DFT results

We ran HSE on Sn₂Ge₈Se₅STe₄ (space group Amm2) and found that its calculated band gap is 0.62 eV. We ran HSEsol on a (010)-oriented film of CdNiF₄ (film thickness ca. 10 Å, Miller indices {110} in the underlying tetragonal lattice, Cl substitution at the outermost F positions) and found that its largest spin moment on one atom is 1.791 μB. When a barium atom occupying a strontium lattice site in Sr₂Pd₄GeAs₃ (space group C222) (substitution level 1/6) is calculated with r²SCAN+rVV10, the substitution energy is 0.04 eV. When a copper atom occupying a mercury lattice site (site 2 of 3) in CdHgSeTe (space group P1) (substitution level 1/9) is calculated with HSE, the calculated widest gap near the Fermi level is 0.520 eV and the calculated gap between filled and empty levels is 0.000 eV. We ran HSE on a silicon atom occupying a boron lattice site in Li₂B₂S₅ (space group Cmcm) (substitution level 1/8) and found that its calculated widest gap near the Fermi level is 1.835 eV, its calculated gap between filled and empty levels is 1.835 eV, its net spin moment of the cell is 1 μB and its largest spin moment on one atom is 0.281 μB. We ran HSE on a (010)-oriented film of FeCoSi (t ≈ 7 Å, outermost Co atoms replaced with Zr) and found that its magnetic moment is 0.94 μB per atom. When a (010) slab of Ga₃AlAs₂Sb₂ (space group Cm) (film thickness 4.2 Å) is calculated with GGA-PBEsol, the surface energy is 0.48 J/m². We ran MACE-MPA-0 (machine-learned potential) on Si substituting for As in Ni7GaAs2 (space group I4/mmm) (1 in 10) and found that its substitution energy is -0.53 eV. When AgHgSCl (space group Pmma) is calculated with HSEsol, the calculated band gap is 2.48 eV. We ran r²SCAN on a neutral vacancy on the platinum sublattice (site 1 of 4) in Mg₂Pt₉Sn (space group P4/mmm) (24-site supercell) and found that its density of states within about 0.4 eV of the Fermi level is 0.670 states/eV per atom. When the (110) surface of K2YO6I (space group Fm-3m) (5.8 Å film) is calculated with MACE-MPA-0 (machine-learned potential), the surface energy is 1.00 J/m². When CrPt₅ (space group P4/mmm) is calculated with GGA-PBEsol, the density of states within about 0.2 eV of the Fermi level is 1.239 states/eV per atom, the spin polarisation near the Fermi level is 4.36 %, the shear modulus (Hill average) is 99.10 GPa, the Young's modulus (Hill average) is 266.5 GPa, the elastic constant C11 is 505.2 GPa and the elastic constant C12 is 150.7 GPa.